Computed values

Task: estimate the HISS result for N_{i} in ordered Hf0.5Zr0.5O2 (Pc) (net spin 0 μB at charge +1 and 1 μB at charge 0) (remark: this method missed its lab check).
Answer: (0/+) defect level above the top of the valence band 2.74 eV and (0/+) defect level below the bottom of the conduction band 3.76 eV

Task: estimate the r2SCAN+rVV10 result for a 6-layer stack of MoS2 in AbA CaC BcB CaC AbA BcB stacking (sites lettered from the bottom, anions in capitals) (remark: not checked against measurements).
Answer: projected weight of the highest-energy valence band state on layer 6 from the bottom 13 %, CBM energy at the K point referenced to the top-surface vacuum level -4.555 eV, layer-projected weight of the conduction band minimum (CBM) on layer 1 from the bottom 0.00 %, layer-projected weight of the conduction band minimum (CBM) on layer 2 from the bottom 0.00 %, layer-projected weight of the conduction band minimum (CBM) on layer 3 from the bottom 100 % and layer-projected weight of the conduction band minimum (CBM) on layer 4 from the bottom 0.00 %

Q: What does r²SCAN give for Zr on Hf's site next to interstitial N in monoclinic HfO2 (P21/c) (charge -1, on the O site with 3 Hf at 2.04 to 2.14 Å) (remark: such values missed their lab check)?
A: The defect-induced change in the 1s binding energy of one oxygen atom 4.2 Å from the center of the defect (initial-state model, relative to the perfect crystal) is -0.30 eV.

Q: What does LAK on r2SCAN geometries give for an O atom (neighbours In at 2.05 Å (which has 6 O), In at 2.10 Å (5 O), In at 2.10 Å (5 O); 2.07 Å from the defect) at an O vacancy (charge +2; the missing O was bonded to 3 In; nearest metals In at 1.8 Å, In at 2.4 Å, In at 2.5 Å, In at 3.2 Å and In at 3.3 Å) in amorphous indium gallium zinc oxide with an atomic ratio of In:Ga:Zn = 10:1:1 (remark: such values missed their lab check; a learned potential made the glass; the sign means little, as η is near 1)?
A: The electric quadrupole coupling constant C_Q of the O-17 nucleus is 3.84 MHz and the electric field gradient asymmetry parameter is 0.94.

Task: estimate the rev-vdW-DF2 on r2SCAN+rVV10 geometries result for one Kr atom in amorphous GeSe2 (at one cell's bottleneck, centred 2.23 Å from the nearest atom of the undisturbed glass, closest contact Kr to Se 3.14 Å) (remark: not checked against measurements; a learned potential made the glass).
Answer: bottleneck energy of the easiest permeation path through the glass, relative to the permeant in vacuum 1.04 eV

Task: estimate the HSE06 ΔSCF on r2SCAN+rVV10 geometries result for an N atom (in C2H6N; bonded to 2 C, and to Si of the surface) of the adsorbed product of the step Ti(NMe2)4 → Ti(NMe2)3* + NMe2* on pristine p(2×2)-reconstructed Si(100) with buckled dimers (coverage 0.85 per nm²) (remark: not checked against measurements; the product may have lower forms).
Answer: N 1s core-level shift (CLS) referenced to N bonded to 2 C and Ti in a free Ti(NMe2)4 molecule 0.41 eV

Q: What does DD-PBE0 on HSE06 geometries give for the N_{O}-Y_{Zr} complex in monoclinic zirconium oxide (P2_1/c) (charge +1, spin 1/2, on the O site with 3 Zr at a mean 2.09 Å, about C1 symmetry, nucleus: Zr with 7 O at 2.07 to 2.32 Å, 3.19 Å from the atom with the most spin) (remark: the isotropic part lacks core polarization)?
A: The b(⁹¹Zr) (axial hf coupling, A∥ = a + 2b) is -1.92 MHz.

Q: What does r²SCAN give for interstitial H in amorphous In-Ga-Zn oxide (In:Ga:Zn = 1:4:1) (174-atom sample no. 6, Fermi level at the conduction band minimum, against ½H2) (remark: a learned potential made the glass; the activation energy is too high, to judge by measurements)?
A: The E_f + E_m (lowest formation energy, long-range migration barrier), q = +1 is 0.39 eV.

Q: What does rev-vdW-DF2 give for the reaction Hf(cyclo[CCHCHCHCH])(Cp)* → Hf(Cp)* + cyclo[CCHCHCHCH]* on Hf/N-terminated HfN(100) (remark: this method missed its lab check; DFT didn't follow the whole path)?
A: The barrier height from the adsorbed reactant to the transition state is 1.67 eV.

Q: What does DD-PBE0 on HSE06 geometries give for Ga on Al's site next to La on Al's site in α-Al2O3 (R-3c) (charge +2, spin 1, about C1 symmetry, nucleus: La with 10 O at 2.14 to 3.01 Å, part of the defect, 4.19 Å from the atom with the most spin)?
A: The net unpaired spin inside the atomic Voronoi polyhedron is 0.037 electrons.

Q: What does PBEsol ΔSCF on r2SCAN+rVV10 geometries give for a Si atom (in SiH2; bonded to 2 H, and to 2 O of the surface) of reacted SiH2Cl2 (split into SiH2 (on O) and 2 × Cl (with no bond to the surface)) on MgO(111) after surface hydroxylation, with 13.1 OH/nm² in bridging positions (coverage 1.09 per nm²) (remark: not checked against measurements; other products may be lower)?
A: The Si 2p3/2 XPS chemical shift vs. Si bonded to 2 H and 2 Cl in SiH2Cl2 vapor is -4.11 eV.

Q: What does LAK on r2SCAN geometries give for an O atom (bonded to 2 Ga and 1 Zn; to 2 Ga and 2 Zn without the defect; 3.95 Å from the defect) at interstitial H (charge +1; as a hydroxyl; nearest metals Zn at 2.4 Å, Zn at 2.4 Å, Zn at 2.4 Å, Zn at 2.7 Å and Ga at 2.7 Å) in amorphous Ga-Zn mixed oxide with a molar Ga-to-Zn ratio of 1:1 (remark: such values missed their lab check; a learned potential made the glass)?
A: The electric quadrupole coupling constant C_Q of the O-17 nucleus is 5.03 MHz.

Task: estimate the PBEsol ΔSCF on r2SCAN+rVV10 geometries result for a C atom (bonded to 3 H and C; one of 2 alike) of intact adsorbed acetylacetone (enol) on bare Cu(100) (coverage 0.99 per nm²) (remark: not checked against measurements).
Answer: core-level C 1s binding-energy shift (relative to C bonded to 3 H and C in gaseous Hacac, a mean over 2 such atoms, after adding the adsorbate-free surface's work function) -1.74 eV

Q: What does r²SCAN give for Cu grain-boundary diffusion in fcc Al along the Σ5 (310)[001] symmetric tilt boundary (remark: this method missed its lab check)?
A: The excess energy of Cu on a substitutional site over the most favorable Cu configuration there is 0.11 eV, the relative stability of the Cu_Al–V_Al pair (energy above the most stable Cu state there) is 0.52 eV and the energy difference between the Cu interstitial or interstitialcy and the most stable state of Cu there is 0.00 eV.

Task: estimate the r²SCAN result for lutetium-doped P6₃mc ZnO with 1.39% substitution on the zinc sublattice (5.9×10²⁰ dopant atoms/cm³) (periodic array of neutral dopants, at the undoped r2SCAN lattice, no spin-orbit coupling) (remark: the same calculation in HSE06 missed its lab check).
Answer: calculated Δ(E_C − E_V) on doping for the host-like band edges 0.016 eV

Q: What does HSE06 give for interstitial-type O defect near the interface of an orthorhombic Hf0.5Zr0.5O2(100) layer on non-crystalline SiO2 (1.0 Å into the amorphous SiO2 from interface 2, bonded to 1 O at charge +2, bonded to 1 Hf + 1 Si at charge -2) (remark: one site in one model; includes a wider rearrangement of the stack; the defect moves or rebonds away from this site; its depth differs with its charge; this method missed its lab check)?
A: The CTL (+2/-2) relative to the o-Hf0.5Zr0.5O2 VBM is 2.37 eV, the adiabatic (+2/-2) trap level below the orthorhombic Hf0.5Zr0.5O2 conduction band is 3.20 eV, the ε(+2/-2) − E_VBM, a-SiO2 is 2.84 eV and the trap depth below the conduction band of amorphous SiO2, +2/-2 transition is 4.63 eV.

Q: What does r²SCAN give for a single interstitial Ir atom in a-Nb2O5 (charge +3, mean over cells) (remark: a learned potential made the glass)?
A: The Bader charge of Ir at the start of migration is 1.52 e, the total magnetisation at the starting point of the migration path is 0.0 Bohr magnetons, the Ir nearest-neighbor distance before migration is 1.99 angstrom and the host strain energy at the start of the migration path is 3.57 eV.

Task: estimate the HSE06 on r2SCAN geometries result for an O atom (bonded to 1 Ga and 2 Zn at 1.80 to 1.98 Å) in amorphous Ga-Zn oxide (Ga:Zn = 1:5) (defect-free, quenched sample 6) (remark: such values missed their lab check; a learned potential made the glass).
Answer: electric quadrupole coupling constant C_Q of the O-17 nucleus 4.53 MHz

Task: estimate the HSE06-D3(BJ)//r2SCAN+rVV10 with a ωB97M-V cluster correction result for the etch step (*Ge)2GeF2 + H2O(g) → (*Ge)GeF2(OH) + *GeH (H2O breaking the Ge-Ge back bond; once the site has reacted with 1 F2) on Ge(100)-(2×1), with one F on each dimer atom (1.28 nm² cell) (remark: r2SCAN+rVV10 missed its lab check on barriers).
Answer: E_a (from the adsorbed state) 1.70 eV, transition-state energy relative to the separated reactants 0.96 eV and reverse barrier 0.88 eV

Q: What does r2SCAN ΔSCF on r2SCAN+rVV10 geometries give for a Zr atom (bonded to 4 N, and to As of the surface) of intact adsorbed Zr(NMe2)4 on bare GaAs(110) (coverage 0.74 per nm²) (remark: its lab check passed, but had no case like this; its calibration, in a metal, may not carry over; less sure, as electrons probably drifted into a level that the hole pulls down; less sure for a transition metal in a compound)?
A: The Zr 3d5/2 BE (vs. E_vac of the adsorbate-free surface, one-point calibration to experiment) is 185.92 eV.

Task: estimate the LC-ωPBE-D3(BJ)/SMD//B3LYP-D4 result for Hf–N bond cleavage in HfF3-NH2 (a cluster model of an oxidized hafnium nitride surface) by HF2⁻ in aqueous solution (3 further explicit waters, etchant at 1 mol/L, a path on which the metal first binds the new group) (remark: this method missed its lab check; includes the metal's uptake of water; the metal may hold too few waters).
Answer: ΔG of the product complex vs. separated reactants (25 °C) -228.1 kJ mol⁻¹

Q: What does PBEsol on HSE06 geometries give for the As_{N}-H_{i} complex in wurtzite gallium(III) nitride (charge 0, spin 1/2, about Cs symmetry, nucleus: As with 4 Ga at 2.27 to 2.30 Å, part of the defect, 3.21 Å from the atom with the most spin) (remark: this charge is never the stable one; the sign means little, as η is near 1)?
A: The ⁷⁵As NQCC is 14.2 MHz.

Q: What does LAK on r2SCAN geometries give for an O atom (bonded to 2 In and 1 Ga; 1.84 Å from the defect) at interstitial H (charge -1; as a hydroxyl; nearest metals In at 2.6 Å, In at 2.8 Å, In at 2.8 Å, In at 2.8 Å and Ga at 2.8 Å) in amorphous In-Ga mixed oxide with a molar In-to-Ga ratio of 2:1 (remark: such values missed their lab check; a learned potential made the glass; metals trap two of the electrons, and in HSE06 such forms are almost never as stable as charge +1; includes a lasting rearrangement of the glass)?
A: The electric quadrupole coupling constant C_Q of the O-17 nucleus is 3.70 MHz.

Q: What does r2SCAN on r2SCAN+rVV10 geometries give for an O atom (in Cl2H2O2W; bonded to H and W; accepting an H bond from O; one of 2 alike) of the adsorbed product of the step O-WCl3(OH)* + H2O → O-WCl2(OH)2* + HCl (earlier: WCl5 binds at O-H and loses Cl as HCl, then H2O replaces the grafted group's Cl with OH, releasing HCl) on hydroxylated α-cristobalite SiO2(101) (single silanols, 4.9 OH/nm²) (coverage 0.61 per nm²) (remark: the product may have lower forms)?
A: The O Bader charge (ground state) is -1.17 e, the Bader charge on core-ionised O, counting the hole's positive charge is -0.81 e, the number of electrons gained by the adsorbate on core-hole formation from Bader analysis, which overestimates the charge transfer is 0.18 and the full span of initial-state O 1s XPS shifts within the set of like atoms (highest − lowest) is 0.11 eV.